DFT results

SnAg3Au3In5 (P3m1) was studied in N12, where its volume per atom equals 22.6 Å^3/atom.

the Ti-Ag-Cu-Al compound TiAgCuAl (F-43m) was studied in HSE06, where its volume per atom equals 15.1 Å^3/atom.

Within PBEsol, the lead cadmium selenide PbCdSe₂ (P3m1) (at p = 6 GPa) is found to have a volume per atom of 28.7 Å^3/atom.

the gallium aluminum selenide GaAlSe₂ (I4/mcm) (+1.5% (001) biaxial strain) was studied in rSCAN, where its volume per atom equals 24.2 Å^3/atom.

the barium palladium arsenide BaPd₂As₂ (C2/m) (at p = 3 GPa) was studied in PBEsol, where its volume per atom equals 19.8 Å^3/atom.

RbInI₄O₁₂ (C2) (+0.5% (001) biaxial strain) was studied in PET-OMAD-S (machine-learned potential), where its volume per atom equals 17.0 Å^3/atom.

Within LDA, the cadmium manganese selenide CdMnSe₂ (R3m) (remark: not the ground state) is found to have a volume per atom of 25.6 Å^3/atom.

the Co-Fe-Ni compound CoFe₄Ni₃ (C2) was studied in PBEsol, where its volume per atom equals 10.8 Å^3/atom.

the hafnium vanadium antimonide HfVSb (I4/mmm) was studied in PBEsol, where its volume per atom equals 18.7 Å^3/atom.

Within optPBE-vdW, In₇N₂PAs₄ (Imm2) is found to have a volume per atom of 25.0 Å^3/atom.

the zirconium scandium iron arsenide Zr₂Sc₄FeAs₂ (Amm2) was studied in SevenNet-0 (machine-learned potential) (remark: doubtful: it relaxed to a cell whose proportions differ from the given one's by over 8%), where its volume per atom equals 19.4 Å^3/atom.

Within PBEsol, MnFe2Pt9 (P4/mmm) (remark: not the ground state) is found to have a volume per atom of 14.4 Å^3/atom.